DFT results

ScPd2 (Fd-3m) by HSE06 → density of states within about 0.2 eV of the Fermi level 0.459 states/eV per atom
C49 HfGe2 by PBEsol → density of states within about 0.2 eV of the Fermi level 0.277 states/eV per atom, shear modulus (Hill average) 73.55 GPa, Young's modulus (Hill average) 184.5 GPa, Poisson's ratio (Hill average) 0.254, longitudinal speed of sound in a polycrystal 4.663 km/s, transverse speed of sound in a polycrystal 2.678 km/s
CdSnAs2 (Cm) by PBEsol (remark: doubtful: it relaxed to a cell whose proportions differ from the given one's by over 8%) → density of states within about 0.2 eV of the Fermi level 0.186 states/eV per atom, mean Fermi velocity 3.809 10⁵ m/s
Ir3Se2Te4 (C2/m), -0.75% [100] uniaxial strain by PBEsol → density of states within about 0.2 eV of the Fermi level 0.174 states/eV per atom, energy relative to the unstrained cell 0.675 meV/atom, uniaxial stress, positive in tension -1.290 GPa